Computed values

When the reaction Zr-O + HBr → Zr-Br + H-O of one molecule with one Zr-O bond in amorphous-phase Zr₂Al₂O₇ (at one 2.11 Å bond picked as typical, with the attacked Zr bonded to 7 O, and the leaving O to 1 Al and 2 Zr at angles of 107° and 115° to the bond) is calculated with rev-vdW-DF2 on r2SCAN+rVV10 geometries (remark: the same calculation in r2SCAN+rVV10 missed its lab check on reaction energies; a learned potential made the glass; other bonds change too; the search is unsure in glasses with a metal; the molecule falls apart with no barrier; the attacked bond doesn't fully break), the ΔrE relative to the infinitely separated molecule and glass, negative if exoergic is 3.03 eV. We ran CCSD(T)//ωB97X-D3(BJ) on the gas-phase proton-transfer reaction SnH₃Cl + H₂ → SnH₄ + HCl and found that its H(products) − H(reactants) at 298 K is 71.7 kJ/mol. We ran HISS on a Si dangling bond (backed by three Si, a centre of the Pb family) with added O near the interface of SiO2 on Si(001) (model 3) (0.9 Å into the Si from interface 1) (remark: one site in one model; the site was built around H, so may be tight; a lower structure may be missing; the passivant also bonds to other atoms; includes a wider rearrangement of the stack; its rebonding leaves an atom further out short of a bond; not checked against measurements) and found that its passivation reaction energy ΔEr (products minus reactants, O₂ molecules as the atom reservoir, EF at mid-gap of Si) is -4.98 eV and its defect passivation reaction energy from H₂O evolving H₂, exothermic negative, EF at midgap of Si is -2.22 eV. When OH on I/Mo(321) at an I precoverage of 5.4 atoms/nm² (1.11 nm² cell) is calculated with rev-vdW-DF2, the shortest O–Mo bond length between adsorbate and surface is 2.10 Å and the O–H bond length in the adsorbate is 0.98 Å. When the first intermediate in the aqueous cleavage of the Si-O bond of Si(OH)3-OH by HF (4 further explicit waters, etchant at 1 mol/L, associative path; at this point: adduct) is calculated with B3LYP-D4/C-PCM, the Si–O distance to the leaving group is 1.767 Å, the new Si–F bond length is 1.745 Å and the angle between the newly bound group and the leaving group at the reaction center is 178 degrees. When a single Au adatom on bare rutile TiO2(110) is calculated with transition-state theory on rev-vdW-DF2 with r2SCAN+rVV10's prefactor (remark: the same calculation in r2SCAN+rVV10 missed its lab check on barriers; depends on the slab's thickness), the hop frequency per pathway in the easiest direction at 25 °C is 1.2e+09 s⁻¹, the hop frequency per pathway in the easiest direction at 100 °C is 5.3e+09 s⁻¹, the hop frequency per pathway in the easiest direction at 250 °C is 2.9e+10 s⁻¹ and the hop frequency per pathway in the easiest direction at 400 °C is 7.4e+10 s⁻¹. We ran r2SCAN ΔSCF on r2SCAN+rVV10 geometries on an F atom (in F5Mo; bonded to Mo; one of 3 alike) of reacted MoF6 (split into F5MoO (with O from the slab, on Zn) and F (on Zn)) on fluorinated wurtzite ZnO(10-10), with 11.9 F per nm² (coverage 0.75 per nm²) (remark: not checked against measurements; the surface is metastable, as it has a lower form; other products may be lower) and found that its initial-state contribution to the F 1s core-level shift relative to F bonded to Mo in gas-phase MoF₆ is -0.01 eV. When Ni_Al in AlGa₃P₄ (P-43m) (an ordered alloy, in the growth that favours it most, with chemical potentials relative to the elements of -0.66 eV for Ni and -1.19 eV for Al) is calculated with r2SCAN with HSE06 band edges (remark: not checked against measurements), the ΔEf(q = +2) with the Fermi energy at the VBM is 2.12 eV, the ΔEf(q = 0) with the Fermi energy at the VBM is 1.67 eV, the ΔEf(q = -1) with the Fermi energy at the VBM is 2.57 eV, the ΔEf(q = -2) with the Fermi energy at the VBM is 4.19 eV and the defect formation energy at mid-gap is 1.42 eV.